Computed values

B11 TiAu (No. 129) (under biaxial strain of -1.5% in the (110) plane) was studied in TM, where its reflectance at 589 nm equals 56.67 %, its refractive index at a wavelength of 589 nm equals 3.788, its optical extinction coefficient at a wavelength of 589 nm equals 3.470, its refractive index at a wavelength of 193 nm equals 1.172 and its optical extinction coefficient at a wavelength of 193 nm equals 2.334.

Within PET-OMat-S (machine-learned potential), NbFeGa5 (P4/mmm) is found to have an average volume per atom of 15.8 Å³ per atom.

Within HSE06+D3, nitrogen (No. 136) (remark: doubtful: two programs disagree under rVV10) is found to have a lattice parameter a of 3.981 Å, a minimum first-shell distance around N of 1.102 Å and a maximum first-shell bond length around nitrogen of 1.102 Å.

Within SevenNet-0 (machine-learned potential), Zn2AgS4 (Fd-3m) is found to have an average volume per atom of 19.9 Å³ per atom.